Task: estimate the r2SCAN meta-GGA result for a free-standing 2D crystal of trigonal SSeW (P$\bar{3}$m1, trigonal) (3 layers).
Answer: electron band mass 0.55 m_0

Task: estimate the DFT (PBEsol) result for tetragonal CoSi$_2$TiZr (I$\bar{4}$m2, tetragonal).
Answer: density of states within about 0.4 eV of the Fermi energy 0.859 states/eV per atom, spin polarisation near the Fermi level 19.82 % and maximum spin magnetic moment on a single atom 0.605 Bohr magnetons

Q: What does PBE+D3(BJ) give for monoclinic Cl$_6$LuY (C2, monoclinic)?
A: The average nearest-neighbor distance around Y (CN = 6) is 2.643 Å and the average nearest-neighbor distance around Lu (CN = 6) is 2.595 Å.

Q: What does vdW-DF-cx give for Hg2OI (C2/c)?
A: The calculated E$_g$^dir is 1.080 eV.

Q: What does PW91 give for neutral $\mathrm{V_{Hf}}$ (site 2 of 2) in monoclinic Hf$_2$N$_4$TiZr (P2/m, monoclinic) (32-atom cell)?
A: The density of states within about 0.4 eV of the Fermi energy is 0.327 states/eV per atom.

Task: estimate the PBE+D3(BJ) result for a free-standing 2D crystal of monoclinic Bi$_4$S$_3$Te$_3$ (C2/m, monoclinic) (1 layer).
Answer: ionization energy 5.46 eV

Q: What does DFT (PBEsol) give for γ-iron (remark: not the ground state)?
A: The density of states at the Fermi level is 1.587 states/eV per atom, the average electron speed at the Fermi level is 3.674 10⁵ m/s, the spin polarisation near the Fermi level is 3.75 % and the maximum spin magnetic moment on a single atom is 0.912 Bohr magnetons.
As measured, it has an ordered moment of 0.7 μB (fcc, for Fe, metastable fcc phase).

Q: What does DFT (PBE) give for $\mathrm{O_{N}}$ (site 1 of 2) in β-silicon nitride (1 in 16)?
A: The unit-cell parameter a is 7.620 Å, the c-axis lattice parameter is 2.981 Å, the mean distance between the dopant and its 3 nearest neighbours is 1.818 Å and the volume change per atom is 0.809 %.